Calculated properties

rev-vdW-DF2 run on α-cristobalite SiO2(101) with 4.9 single silanols per nm², band of the Si-O stretch of OH bonded to Hf and Si (mixed with the torsion of OH bonded to Si; 2 modes per cell) at the reacting site before the step Hf-O-H* + AlMe3 → Hf-O-AlMe2* + CH4 (earlier: HfCl4 binds at O-H and loses Cl as HCl, then H2O replaces the grafted group's Cl with OH, releasing HCl (three times)), 1.6 nm² cell finished: mean length of the stretching bonds = 1.682 Å